Calculated properties

Calculations on Zn2SnO4 (P4122):Mo_Sn 25%, 3.1×10²¹ cm⁻³ (periodic array of neutral dopants, at the undoped r2SCAN lattice, no spin-orbit coupling) with r2SCAN (remark: not checked against measurements) yield a calculated majority-channel Mo d gap-level centroid, E − E_VBM of 1.79 eV, a calculated bottom of the majority-spin molybdenum d band inside the band gap above the valence-band edge of 1.63 eV, a calculated upper edge of the majority-spin molybdenum d level in the band gap above the valence-band maximum of 1.92 eV, an occupancy of the majority-spin Mo d-like gap state of 100 % and a localization on Mo of the majority-spin Mo d level in the gap of 73 %.

Calculations on an individual Al atom on the (110) surface of Rh with PBEsol yield a shortest adatom–Rh bond length at the saddle point of the hop with the lowest activation energy of 2.32 Å, a Δz from the clean surface's topmost atom, at the saddle point of the hop with the lowest activation energy of 1.11 Å, a q_Bader(TS), lowest-barrier hop of 1.41 e and an adatom local spin magnetic moment, magnitude, by Hirshfeld analysis at the saddle of the minimum-barrier hop of 0.00 Bohr magnetons.

With DD-r2SCAN + one-dimensional multiphonon theory with HSE06 coupling, we obtain for Ti on W's site in 2H-WSe2 in P63/mmc (net spin 0 μB at charge 0 and 1 μB at charge -1) (remark: the spin is unsure; from an extrapolated curve; other routes probably dominate; such values missed their lab check badly, and real capture can be far faster) a direct multiphonon hole capture cross-section at 300 K, charge state -1 of 1.7e-21 cm².

Calculations on a La atom occupying a Zr lattice site next to the O vacancy in ZrSiO4 (zirconium silicate) in I4_1/amd, no. 141 (charge -1, atom: Zr with 7 O at 2.09 to 2.28 Å, 2.3 Å from the defect) with PBEsol ΔSCF on r2SCAN geometries (remark: such values missed their lab check, which had only other elements) yield a Zr 3d core-electron binding energy shift (ΔCEBE) relative to the pristine lattice of -0.76 eV.

Calculations on an In atom (bonded to 5 O; 3.55 Å from the defect) at an O vacancy holding one H (charge +1; as H on metal; the missing O was bonded to 4 In; nearest metals In at 2.1 Å, In at 2.1 Å, In at 2.4 Å, In at 2.5 Å and In at 3.5 Å) in glassy In2O3 with HSE06 on r2SCAN geometries (remark: such values missed their lab check, which had only other elements; a learned potential made the glass) yield a ¹¹⁵In C_Q of 245 MHz.

Calculations on the band of the Si-O stretch of O bonded to C and Si (mixed with the O-C stretch of CH3 bonded to O; motion of the slab's own bonds; 8 modes per cell) on SiO2(101) (α-cristobalite, 4.9 OCH3/nm²) (1.6 nm² cell) with rev-vdW-DF2 (remark: not checked against measurements; less sure, as it couples to atoms that were held) yield an out-of-plane IR intensity per cell of 170 km/mol.

With r2SCAN + T-matrix, we obtain for a substitutional vanadium impurity in C (carbon) in Fd-3m, no. 227 (charge +1, V relaxed off the site) (remark: not checked against measurements) a frequency of the lowest phonon-scattering resonance, sharp or broad, determined from scattering phase shifts of 9.0 THz.

With r2SCAN, we obtain for an O atom (bonded to 3 Ga; 3.09 Å from the defect) at interstitial H (charge -1; as H on metal; nearest metals Zn at 1.6 Å, Zn at 1.7 Å, Ga at 2.7 Å, Zn at 3.0 Å and Ga at 3.5 Å) in amorphous Ga-Zn oxide (Ga:Zn = 1:2) (remark: such values missed their lab check; a learned potential made the glass; usually not the lowest form at this charge; includes a lasting rearrangement of the glass) a ¹⁷O quadrupole coupling constant (C_Q) of 5.89 MHz and an EFG tensor asymmetry of 0.12.

With r2SCAN, we obtain for the neutral Ti vacancy in TiSi2 (titanium disilicide) in Cmcm, no. 63 (remark: not checked against measurements) a formation energy relative to bulk Ti of 2.93 eV.

With HSE06, we obtain for a F atom occupying an O lattice site next to a Sc atom occupying a Hf lattice site in ordered Hf0.5Zr0.5O2 in Pc, no. 7 (polar orthorhombic phase, Hf and Zr in alternate (001) planes, charge +1, spin 1/2, on the O site with 2 Hf and 1 Zr at a mean 2.11 Å, about C1 symmetry, nucleus: Hf with 7 O at 2.02 to 2.26 Å, 3.18 Å from the atom with the most spin) (remark: a lower, rearranged state exists) a ∫(ρ↑ − ρ↓) dV over the atom's Voronoi cell of -0.004 electrons and a d-orbital spin population in the atom's PAW sphere of -0.004 electrons.

Calculations on the elementary step H2* → 2 H* on the Si-terminated (112) surface of tetragonal WSi2 bearing 9.6 preadsorbed N per nm² (1.24 nm² cell) with harmonic transition-state theory on RPBE//rev-vdW-DF2 (remark: the surface itself rearranges; the layer rearranges into a lower form than its reference; the layer has a lower arrangement that the search missed; counts from the reactant's rearranged layer; the top may be too high, as its layer is in a higher form than the reactant's; may include a further rebuilding of the surface) yield a log10 of the rate constant of the forward reaction in s⁻¹ at 200 °C of -5.1, a log10 of the rate constant of the forward reaction in s⁻¹ at 300 °C of -2.4 and a log10 of the rate constant of the forward reaction in s⁻¹ at 400 °C of -0.4.

With binary-encounter-Bethe (BEB) theory on G0W0 levels//ωB97X-D3(BJ), we obtain for gaseous Si(NEtMe)(OMe)2 (name: (ethylmethylamido)dimethoxosilicon) (remark: not checked against measurements) a Maxwellian electron-impact ionization rate coefficient at Te = 2 eV of 7.4e-16 m³/s, a Maxwellian electron-impact ionization rate coefficient at Te = 3 eV of 5.1e-15 m³/s, a Maxwellian electron-impact ionization rate coefficient at Te = 5 eV of 3.1e-14 m³/s and a Maxwellian electron-impact ionization rate coefficient at Te = 10 eV of 1.6e-13 m³/s.

Calculations on a Ti atom occupying a Ga lattice site next to H at an interstitial site in beta-gallium oxide in C2/m, no. 12 (charge +1, spin 1/2, on the Ga site with 6 O at a mean 2.00 Å, about C1 symmetry, nucleus: Ga with 6 O at 1.93 to 2.09 Å, 3.04 Å from the atom with the most spin) with PBEsol on HSE06 geometries (remark: the isotropic part lacks core polarization) yield an isotropic hyperfine parameter a(⁶⁹Ga) of 303 MHz and a ⁶⁹Ga anisotropic hyperfine parameter b (A∥ = a + 2b) of 1.43 MHz.

With HSE06 on r2SCAN geometries, we obtain for a Zn atom (bonded to 3 O and 1 H; to 4 O without the defect; 2.00 Å from the defect) at an O vacancy holding one H (charge +1; as H on metal; the missing O was bonded to 4 Zn; nearest metals Zn at 1.8 Å, Zn at 1.8 Å, Zn at 2.0 Å, Zn at 2.4 Å and Zn at 3.1 Å) in amorphous In-Zn-O with In:Zn = 1:2 (remark: such values missed their lab check; a learned potential made the glass) a ⁶⁷Zn NMR quadrupolar coupling parameter C_Q of 47.4 MHz.

Calculations on HF-induced Si–Si bond scission in the silicon model cluster SiH(SiH3)2–SiH3 in the aqueous phase (2 further explicit waters, etchant at 1 mol/L, direct path with no adduct) with ωB97M-V/SMD//B3LYP-D4 (remark: this method missed its lab check) yield a relative electronic energy of the pre-reactive complex (separated reactants set to zero) of -18.2 kJ/mol, an electronic energy of the transition state relative to the separated reactants (Si-F forms, Si-Si breaks and 3 H transfers) of 82.3 kJ/mol and a ΔE_elec of the product complex vs. separated reactants of -87.1 kJ/mol.

With rev-vdW-DF2, we obtain for the Mo/Si-terminated tetragonal MoSi2(110) surface with subsurface interstitial H (the most weakly bound atom of an adsorbed layer of 9.3 H atoms/nm² (5 per cell), with the others left on the surface, most stable site 2.15 to 4.3 Å deep) (remark: this method missed its lab check on pure metals; reference state: metastable, as a structure with two adatoms bonded lies lower) an energy difference ΔE with respect to H at the surface adsorption site of 1.23 eV.

Calculations on ZB AlN containing 4.17% strontium and 4.17% germanium (cation basis) (stress-free, one quasi-random Al44Sr2Ge2N48 cell) with r2SCAN+rVV10 yield a cell volume normalised by the number of cation sites of 21.51 Å^3.

With RPBE on r2SCAN geometries, we obtain for one impact of a neutral 35 eV Ar atom on rearranged form of bare β-Si3N4(0001) (incident along the normal, aimed at a point 0.1 Å from the highest atom, which is N, on a line that passes 0.10 Å from N at the top and 1.47 Å from Si 0.6 Å below the top, slab at 0 K, at the moment of the greatest force on the projectile) (remark: not checked against measurements; one trajectory, not a mean) a potential energy referenced to the undisturbed surface and a distant projectile of 10.26 eV.

Calculations on a C atom occupying a Sb lattice site in ordered AlSb0.75As0.25 in P-43m, no. 215 (an ordered alloy, in the growth that favours it most, with chemical potentials relative to the elements of 0 eV for C and -0.09 eV for Sb) with r2SCAN+rVV10 with HSE06 band edges + a hydrogenic model with r2SCAN's band mass (remark: not checked against measurements) yield a formation energy at the VBM for charge state 0 of 2.14 eV.

With r2SCAN, we obtain for Co migration by the vacancy mechanism in TiSi in Pnma (on Ti's site, paired with a vacancy of Ti, axes b < c < a) (remark: this method missed its lab check) a Q at fixed vacancy concentration of 2.83 eV.

Calculations on TiI adsorbed on Al-terminated Al3Ti(110) precovered with 5.7 Al(CH3) per nm² (1.4 nm² cell) with rev-vdW-DF2 (remark: the layer rearranges into a lower form than its reference; the search may have missed a lower arrangement of the layer) yield a shortest adsorbate-to-substrate Ti–Al bond distance of 2.73 Å, a shortest Ti_ads–Ti_surf distance of 2.78 Å, a shortest adsorbate-to-substrate I–Al bond distance of 3.03 Å and a Ti–I bond length in the adsorbate of 2.88 Å.

Calculations on a Hf atom occupying a La lattice site next to H at an interstitial site in hexagonal lanthanum oxide in P-3m1, no. 164 (charge -1, spin 1/2, about Cs symmetry, nucleus: La with 7 O at 2.32 to 2.79 Å, 3.86 Å from the atom with the most spin, mean of 2 alike) with HSE06 (remark: a lower, rearranged state exists; the cell is far too small for this state) yield a ∫(ρ↑ − ρ↓) dV over the atom's Voronoi cell of 0.005 electrons, a d-orbital spin population in the atom's PAW sphere of 0.003 electrons and a f component of the site's PAW-sphere spin magnetisation of 0.002 electrons.

With DD-r2SCAN, we obtain for Ir on Zn's site in wurtzite ZnO in P63mc (net spin 0 μB at charge +3 and 1 μB at charge +2) (remark: such values missed their lab check) a vertical emission energy for recombination of a conduction band electron with the defect in charge state +3 of 1.08 eV and a vertical photoionization energy for hole emission from charge state +3 of 2.27 eV.

Calculations on H-passivated 4H-SiC(000-1), one H on each outermost C, after 4.1 HCl per nm² have been taken up (0.98 nm² cell) with r2SCAN+rVV10 (remark: a rebuilt layer, which a real surface needn't reach; on the hexagonally stacked one of this polytype's two terraces; this method missed its lab check on level shifts) yield a VBM of the upper half of the slab vs. vacuum of -5.46 eV and a LUMO level of the upper half of the slab relative to vacuum of -2.53 eV.

With r2SCAN, we obtain for a Pt atom occupying a Zn lattice site in ordered Mg0.25Zn0.75Se in P-43m, no. 215 (an ordered alloy) (remark: the spin is unsure) a number of unpaired electrons per defect of charge 0 of 2, a number of unpaired electrons per defect of charge -1 of 1, a number of unpaired electrons per defect of charge -2 of 0.0, a m_loc(Pt), q = 0, PAW-sphere projection of 0.95 Bohr magnetons and a m_loc(Pt), q = -1, PAW-sphere projection of 0.53 Bohr magnetons.

Calculations on a Ti atom occupying a Hf lattice site next to H at an interstitial site in polar orthorhombic hafnium oxide in Pca2_1, no. 29 (charge +1, C1 symmetry, local vibrational mode: the 3rd highest of 3, a bend or wag of H across its bond to O) with RPBE at r2SCAN's lattice yield a harmonic wavenumber ν̃ of 832 cm⁻¹.

Calculations on a Ga atom (bonded to 5 O at 1.87 to 2.02 Å) in amorphous In-Ga oxide (In:Ga = 1:1) (defect-free, quenched sample 5) with r2SCAN (remark: such values missed their lab check; a learned potential made the glass) yield a ⁷¹Ga quadrupolar coupling constant C_Q of -14.6 MHz and an EFG tensor asymmetry of 0.32.

With r2SCAN-D4/SMD//B3LYP-D4, we obtain for the aqueous oxidation of the Si-Si bond of SiF3-SiH2CH3 (a cluster model of carbon-doped silicon) by peracetic acid (3 further explicit waters, etchant at 1 mol/L, multistep oxidation) (remark: this method missed its lab check; the change with temperature is unreliable) a log10 of the reaction rate per bond in 1/s from the Eyring equation at 80 °C with 1 M etchant of 6.9.

Calculations on hydrogen interstitial near the heterointerface of an amorphous Y2O3 film on amorphous SiO2 (5.6 Å into the amorphous Y2O3 from interface 2, bonded to 1 O + 1 Y at charge +1, bonded to 4 Y at charge -2) with HSE06 (remark: one site in one model; a metastable level; the H stays a proton, with its electrons on the stack's own atoms; this method missed its lab check; includes rebonding) yield an ε_vert(+1→0) − E_VBM(a-Y2O3) of 5.19 eV, an ionic relaxation energy in charge state 0 after a vertical transition from charge state +1 of 1.34 eV, an ε_vert(0→+1) − E_VBM(a-Y2O3) of 2.54 eV, an ionic relaxation energy in charge state +1 after a vertical transition from charge state 0 of 1.31 eV and a configuration coordinate displacement ΔQ for the +1/0 transition of 5.9 amu^½ Å.

Calculations on the etch step (*Ge)2(*GeH)Ge(CH3) + HF(g) → (*Ge)2GeF(CH3) + *GeH2 (HF breaking the Ge-Ge dimer bond) on H-terminated Ge(100)-(2×1) (one H per dimer atom) (1.28 nm² cell) with r2SCAN+rVV10 (remark: its k-points omit Γ, so the gap may be too wide) yield a position of the slab's highest filled level prior to reaction, with the vacuum level set to zero of -4.78 eV and a LUMO level of the slab before the etch step (E_vac = 0) of -3.39 eV.

With r2SCAN on HSE06 geometries, we obtain for Co on Mg's site in MgO in Fm-3m (charge 0, spin 3/2, about D2h symmetry, nucleus: O with 5 Mg at 2.08 to 2.10 Å and 1 Co at 2.13 Å, 2.13 Å from the atom with the most spin, mean of 4 alike) a ¹⁷O NQCC of -1.23 MHz and a ∫(ρ↑ − ρ↓) dV over the atom's Voronoi cell of 0.050 electrons.

Calculations on Hf0.5Zr0.5O2 in the antipolar orthorhombic phase, space group Pbca (No. 61) (clamped to the polar phase's (011) plane at -3% biaxial strain, in its own lowest orientation, one quasi-random Hf16Zr16O64 cell) with r2SCAN (remark: not checked against measurements) yield a total energy difference with respect to the Pca2_1 ferroelectric film of -17.7 meV per formula unit.